Computed values

At the PBEsol level, Al2B6N5P3 (P3m1) shows an E_form of -0.56 eV/atom.
According to PBEsol, RaI3Br (P1) has an E_form of -1.36 eV/atom.
As measured, Cu2SnS3 (phase not stated) has a formation enthalpy of -263.79 kJ/mol (298 K, from measured reaction enthalpy plus reference data). At the MS1 level, Cu2SnS3 (dicopper tin trisulfide) (Cmc2_1) (remark: doubtful: it includes the strain energy of another functional's geometry) shows an E_form of -0.27 eV/atom.
According to r2SCAN, MgRh2In (Cmcm) has an E_form of -0.59 eV/atom.
According to BEEF-vdW, Ti3Cu2 (I4/mmm) (remark: doubtful: it includes the strain energy of another functional's geometry) has an E_form of -0.06 eV/atom.
According to LDA, YMoN3 (C2/c) (remark: doubtful: it includes the strain energy of another functional's geometry) has an E_form of -1.47 eV/atom.
According to HSE06+D3(BJ), HfTa2Te6 (C2/m) (remark: doubtful: it includes the strain energy of another functional's geometry) has an E_form of -0.56 eV/atom.
According to WC, CuHgInTe3 (Cm) (remark: doubtful: it includes the strain energy of another functional's geometry) has an E_form of -0.20 eV/atom.
At the SevenNet-0 (machine-learned potential) level, Li3Hg2In3Se6S2 (P1) shows an E_form of -0.72 eV/atom.
According to PBEsol, CoNi11Zn4C2 (Fmmm) has an E_form of -0.12 eV/atom.
Measurements on NaReO4 (I41/a) find a formation enthalpy of -1057.1 kJ/mol (298 K). According to PBEsol, scheelite-type sodium rhenate(VII) has an E_form of -1.78 eV/atom.
At the LDA level, Y3As2PO12 (C222) (remark: doubtful: it includes the strain energy of another functional's geometry) shows an E_form of -2.67 eV/atom.